Computed values

Task: estimate the HSE06 result for interstitial O near the interface of SiO2 on 4H-SiC(1-100) (5.5 Å into the 4H-SiC from interface 2, bonded to 1 C + 1 Si at charge 0, bonded to 4 Si at charge -2) (remark: one site in one model; its depth differs with its charge; this method missed its lab check).
Answer: effective electron correlation energy, U_eff, of the defect in charge state -1 -1.86 eV

Q: What does ωB97M-V/C-PCM//B3LYP-D4 give for the reaction of the HF<sub>2</sub>⁻ anion with ScF<sub>2</sub>(H<sub>2</sub>O)–OSc(OH)<sub>2</sub>(H<sub>2</sub>O) (model compound for Sc<sub>2</sub>O<sub>3</sub>) that cleaves the Sc–O linkage in water (with 3 extra explicit water molecules and 1 M etchant, route where the new group first attaches to the metal) (remark: this method missed its lab check; the change with temperature is unreliable; the metal has fewer neighbors than in many solids, so may react far more easily than its film; the metal may hold too few waters; ωB97M-V's barriers on metals are below measured ones; forms with a further bridge, which can be much lower, were left out)?
A: The common logarithm of the transition-state theory (TST) rate per bond per second in 1 molar etchant at 80 °C is 6.0.